Calculated properties

[r2SCAN-L] trigonal MoTa2Si2C5 (space group P3m1, #156): density of states N(E) averaged over approximately EF ± 0.4 eV = 0.428 states/eV per atom
[r2SCAN+rVV10] tetragonal Al12Mo2TiTa (space group I4/mmm, #139): density of states N(E) averaged over approximately EF ± 0.4 eV = 0.343 states/eV per atom
[DFT-PBEsol] hexagonal Ru2B3 (space group P63/mmc, #194), Pd on the Ru site (Pd_{Ru}), with 25% palladium: density of states N(E) averaged over approximately EF ± 0.4 eV = 0.301 states/eV per atom
[HSE06+D3(BJ)] trigonal Pt3TaSe8 (space group P-3m1, #164), neutral Pt-site vacancy (V_{Pt}) (site 1 of 2), periodic cell with 36 atoms: density of states N(E) averaged over approximately EF ± 0.4 eV = 0.331 states/eV per atom
[DFT (r2SCAN)] orthorhombic Pd12TeSeS2 (space group Imm2, #44) (remark: doubtful: it relaxed to a cell whose proportions differ from the given one's by over 8%): density of states N(E) averaged over approximately EF ± 0.4 eV = 0.504 states/eV per atom, Voigt–Reuss–Hill shear modulus = 12.76 GPa, Young's modulus E in the Hill approximation = 36.85 GPa, highest phonon frequency at q = 0 for the cell used in the calculation = 356.0 1/cm, alloy formation enthalpy from the Amm2 parent compounds Pd6SeS and Pd6TeS = 0.455 meV atom⁻¹, Poisson's ratio (Voigt–Reuss–Hill average) = 0.444
[DFT (LDA)] hexagonal Zn3Ag4 (space group P6/mmm, #191), Au on the Ag site (Au_{Ag}) (14-fold site), with 25% gold (remark: doubtful: the cells may differ in a second way, such as a distortion that only some of them made, so their differences needn't come from the stated change): density of states N(E) averaged over approximately EF ± 0.4 eV = 0.308 states/eV per atom
[DFT (r2SCAN)] orthorhombic Fe2NbTaB2 (space group Amm2, #38), neutral Nb-site vacancy (V_{Nb}), periodic cell with 30 atoms: density of states N(E) averaged over approximately EF ± 0.4 eV = 0.400 states/eV per atom, spin polarization P close to the Fermi level = -21.56 %, total magnetization of the cell = 22.77 Bohr magnetons, maximum local spin moment = 2.838 Bohr magnetons
[OFR2] tetragonal Ni5PdPtFe (space group P4/mmm, #123): density of states N(E) averaged over approximately EF ± 0.4 eV = 1.049 states/eV per atom, spin polarization P close to the Fermi level = -47.74 %, maximum local spin moment = 2.919 Bohr magnetons
[r2SCAN+SOC] tetragonal Al5CuTa2 (space group P4/mmm, #123), neutral Cu antisite on the Ta site (Cu_{Ta}) (next to 8 Al and 4 Cu), periodic cell with 32 atoms: density of states N(E) averaged over approximately EF ± 0.4 eV = 0.359 states/eV per atom
[r2SCAN+rVV10] triclinic Ni2Pd2TiHf2Sb4 (space group P1, #1): density of states N(E) averaged over approximately EF ± 0.4 eV = 0.356 states/eV per atom
[hybrid DFT (HSE06)] BaNiPdP4 (space group I-4m2) (remark: doubtful): density of states N(E) averaged over approximately EF ± 0.4 eV = 0.251 states/eV per atom
[DFT (r2SCAN)] rhombohedral Au4PdY (space group R3m, #160), Cd on the Au site (Cd_{Au}) (6-fold site), with 6.25% cadmium: density of states N(E) averaged over approximately EF ± 0.4 eV = 0.409 states/eV per atom
[hybrid DFT (HSE06)] orthorhombic Cu2Ag3CdMg2 (space group C222, #21): density of states N(E) averaged over approximately EF ± 0.4 eV = 0.250 states/eV per atom, alloy formation enthalpy from the I4/mmm parent compounds MgAg2Cu and MgCd2Cu = -17.16 meV atom⁻¹
[TM] tetragonal Al5CoY (space group P4/mmm, #123), Cd on the Al site (Cd_{Al}) (12-fold site), site fraction 1/20 (remark: doubtful: the k-mesh, or the interpolation on it, may be too coarse): density of states N(E) averaged over approximately EF ± 0.4 eV = 0.304 states/eV per atom
[DFT-PBEsol] tetragonal InTi2Hf (space group P4/mmm, #123), neutral O interstitial defect (O_{i}), periodic cell with 32 atoms: density of states N(E) averaged over approximately EF ± 0.4 eV = 1.127 states/eV per atom
[DFT (r2SCAN)] hexagonal Ti5Si3O (space group P63/mcm, #193): density of states N(E) averaged over approximately EF ± 0.4 eV = 0.504 states/eV per atom
[DFT-PBEsol] tetragonal Mo2WTa (space group P4/mmm, #123), neutral Ta-site vacancy (V_{Ta}), periodic cell with 32 atoms: density of states N(E) averaged over approximately EF ± 0.4 eV = 0.640 states/eV per atom
[DFT (r2SCAN)] tetragonal SnPtMg2 (space group P4/mmm, #123), Al on the Pt site (Al_{Pt}), site fraction 1/8: density of states N(E) averaged over approximately EF ± 0.4 eV = 0.335 states/eV per atom
[rVV10] monoclinic MoReTiS3Se3 (space group Cm, #8): density of states N(E) averaged over approximately EF ± 0.4 eV = 0.202 states/eV per atom, alloy formation enthalpy from the Cm parent compounds TiMo2S3Se3 and TiRe2S3Se3 = -27.52 meV atom⁻¹
[r2SCAN+SOC] tetragonal AlRh4La2Ge3 (space group P-4m2, #115): density of states N(E) averaged over approximately EF ± 0.4 eV = 0.602 states/eV per atom
[DFT-PBEsol] tetragonal AgRh2Ba4 (space group I-42d, #122), Cu on the Ag site (Cu_{Ag}), site fraction 1/4: density of states N(E) averaged over approximately EF ± 0.4 eV = 0.487 states/eV per atom
[DFT (LDA)] cubic SnTi3 (space group Pm-3m, #221): density of states N(E) averaged over approximately EF ± 0.4 eV = 1.452 states/eV per atom
[HSE12s+SOC] rhombohedral Hf2Be17 (space group R-3m, #166): density of states N(E) averaged over approximately EF ± 0.4 eV = 0.136 states/eV per atom
[HSE12s] orthorhombic Ni12Co5Fe (space group Cmmm, #65), neutral Co-site vacancy (V_{Co}) (site 3 of 3), periodic cell with 36 atoms: density of states N(E) averaged over approximately EF ± 0.4 eV = 0.293 states/eV per atom, spin polarization P close to the Fermi level = -22.70 %, total magnetization of the cell = 47.78 Bohr magnetons, maximum local spin moment = 3.511 Bohr magnetons
[DFT (LDA)] triclinic Ge2SbS3 (space group P-1, #2), Te on the Sb site (Te_{Sb}), site fraction 1/6: density of states N(E) averaged over approximately EF ± 0.4 eV = 0.191 states/eV per atom
[HSEsol] MgScPt4Si2 (space group Amm2): density of states N(E) averaged over approximately EF ± 0.4 eV = 0.238 states/eV per atom
[SG4] tetragonal GaZn2Rh4Ti (space group P4/mmm, #123): density of states N(E) averaged over approximately EF ± 0.4 eV = 0.253 states/eV per atom
[vdW-DF3-opt1] tetragonal CuIr4 (space group I4/m, #87): density of states N(E) averaged over approximately EF ± 0.4 eV = 0.954 states/eV per atom
[r2SCAN+SOC] tetragonal W2Nb5 (space group I4/mmm, #139), neutral W-site vacancy (V_{W}), periodic cell with 35 atoms: density of states N(E) averaged over approximately EF ± 0.4 eV = 1.041 states/eV per atom
[r2SCAN+D3(BJ)] orthorhombic TiOBr (space group Pmmn, #59), Cl on the Br site (Cl_{Br}), site fraction 1/8 (remark: doubtful: the average over energy may be far from the value at the Fermi level itself, and can even change the other way): density of states N(E) averaged over approximately EF ± 0.4 eV = 0.470 states/eV per atom
[DFT (r2SCAN)] tetragonal AlCuV (space group I4mm, #107), neutral H interstitial defect (H_{i}), periodic cell with 27 atoms: density of states N(E) averaged over approximately EF ± 0.4 eV = 0.494 states/eV per atom
[DFT-PBEsol] hexagonal SnInCu6 (space group P-6m2, #187): density of states N(E) averaged over approximately EF ± 0.4 eV = 0.284 states/eV per atom